According to PET-OMat-S (machine-learned potential), kotulskite (PdTe) (-2.25% strain along [0001], no Poisson relaxation) has an elastic strain energy of 4.760 meV atom⁻¹ and a uniaxial stress (tension positive) of -3.207 GPa.

At the DFT (PBEsol) level, Ga3AlAsSb3 (Pmm2) (+2.4% biaxial strain in the (100) plane, other dimensions held) shows an elastic strain energy of 11.73 meV atom⁻¹ and a mean biaxial stress (tension positive) of 2.667 GPa.

According to DFT (r2SCAN), YN (P6_3/mmc, No. 194) (shear strain of +4.5% between the [1-100] and [11-20] directions) has an elastic strain energy of 2.316 meV atom⁻¹ and a shearing stress of 0.962 GPa.

At the DFT (r2SCAN) level, GeSi2 (Imma, No. 74) (+0.5% axial strain in the [010] direction) shows an elastic strain energy of 0.243 meV atom⁻¹ and a uniaxial stress (tension positive) of 0.814 GPa.